Simulation summary

amorphous 1:1:4 indium-gallium-zinc oxide, Zn atom (bonded to 4 O; 2.28 Å from the defect) at an O vacancy holding two H (charge +2; as one H on metal and a hydroxyl; the missing O was bonded to 4 Zn; nearest metals Zn at 2.0 Å, Zn at 2.3 Å, Zn at 2.3 Å, Zn at 2.3 Å and Zn at 3.5 Å)
functional: LAK on r2SCAN geometries
remark: such values missed their lab check; a learned potential made the glass
quadrupole coupling C_Q of ⁶⁷Zn: 38.5 MHz

slab model of the antipolar orthorhombic Pbca Hf0.5Zr0.5O2 (001) surface (free-standing, 6 cation layers), indexed on a 10.0 × 5.2 × 5.1 Å cell, Hf and Zr in alternate planes, with 5 H2O taken up on each face per 53 Å² cell
functional: one-shot HSE06 on r2SCAN+rVV10 orbitals and geometries
remark: not checked against measurements; some molecules are loosely bound and turn easily; sensitive to the arrangement of H
change in ionisation energy from the bare film (from the bulk band edge, mean of both faces): -0.78 eV

tetragonal (P42/nmc) Hf0.5Zr0.5O2 with Ga on 12.5% of the cation sites and compensating vacancies on 3.12% of the O sites, clamped to the polar phase's (111) plane at +2% biaxial strain, in its own lowest orientation, one quasi-random Hf14Zr14Ga4O62 cell
functional: r2SCAN+rVV10
remark: not checked against measurements; the tetragonal cell is distorted, and is tetragonal only on average
shortest edge of the pseudocubic cell: 5.083 Å
middle edge of the pseudocubic cell: 5.089 Å
longest edge of the pseudocubic cell: 5.223 Å

one Mo atom on a free-standing octahedral (1T) HfSe2 monolayer missing one Se atom from the upper face and a nearest Se atom from the lower face
functional: RPBE on r2SCAN+rVV10 geometries
remark: the same calculation in r2SCAN+rVV10 missed its lab check; includes a lasting relaxation of the sheet; the empty opening is metastable
binding energy (at its deepest site, against the free atom, positive if bound): 3.43 eV
energy relative to an adatom on the pristine sheet (at its deepest site): -0.59 eV

cubic RuAl (ruthenium aluminide) [Pm-3m], isolated 0.78 nm thick (111) slab, 9 atomic layers, both faces Al-terminated, with 6.5 N atoms/nm² adsorbed in an ordered layer on the top face
functional: PBEsol on rescaled r2SCAN geometries
density of states at the Fermi level (per atom of the conductor): 0.524 states/(eV atom)

clean (110) surface of molybdenum, surface Mo atom (bonded to 10 Mo, and to N of the adsorbate; 0.2 Å above the adsorbate-free surface's top heavy atom; one of 4 alike) beside the adsorbed product of the step Ta(NMe2)5 → Ta(NMe2)4* + NMe2*, coverage 0.89 per nm²
functional: RPBE ΔSCF on r2SCAN+rVV10 geometries
remark: its lab check passed, but had no case like this; the product may have lower forms
core-level Mo 3d5/2 binding energy (from the Fermi level, calibrated to one measured line): 227.80 eV
core-level Mo 3d5/2 binding-energy shift (relative to the substrate's own line): -0.09 eV

an isolated pair of neutral Cl and Pd atoms, lowest electronic state found, classical scattering by the repulsive part of the potential, Pd striking Cl at rest, by laboratory energy
functional: scalar-relativistic r2SCAN
remark: not checked against measurements
nuclear stopping cross section (at 400 eV): 559 eV Å²
nuclear stopping cross section (at 1201 eV): 1060 eV Å²
nuclear stopping cross section (at 4002 eV): 1900 eV Å²
nuclear stopping cross section (at 12006 eV): 2780 eV Å²

SiH2(ads) on TaSi2(10-12) with Si termination
functional: RPBE//rev-vdW-DF2
remark: the same calculation in rev-vdW-DF2 missed its lab check
formation energy (against SiH4(g) and H2(g)): -0.40 eV